uncovered (111) face of platinum, surface Pt atom (bonded to 9 Pt, and to C of the adsorbate; 0.1 Å above the adsorbate-free surface's top heavy atom; one of 2 alike) beside the adsorbed product of the step CoCp(CO)2 → Co(C5H5)(CO)* + CO*, coverage 0.94 per nm² by PBEsol ΔSCF on r2SCAN+rVV10 geometries (remark: its lab check passed, but had no case like this; not fully relaxed in its magnetic state; the product may have lower forms) -> Pt 4f7/2 binding energy (referenced to the Fermi level, calibrated to one measured line) 71.46 eV, platinum 4f7/2 core-electron binding energy shift (ΔCEBE) from the same level in the substrate 0.40 eV